Simulation summary

missing O atom with N added, near the boundary of amorphous Al2O3 on amorphous InGaZnO4, 6.6 Å from interface 2 on the amorphous InGaZnO4 side / HSE06 (remark: one site in one model; a metastable level; the glass itself may hold the carrier; includes a wider rearrangement of the stack; an unsure charge correction; its depth differs with its charge; this method missed its lab check) / (+2/+1) charge transition level above the VBM of amorphous InGaZnO4 1.93 eV
an O vacancy with added SH near the interface of amorphous SiO2 on amorphous InGaZnO4, 1.3 Å into the amorphous InGaZnO4 from interface 1 / TASK (remark: one site in one model; the glass itself may hold the carrier; the passivant doesn't stay bonded at the defect; includes a wider rearrangement of the stack; an unsure charge correction; the same calculation in HSE06 missed its lab check) / (+5/+1) charge transition level above the VBM of amorphous InGaZnO4 0.81 eV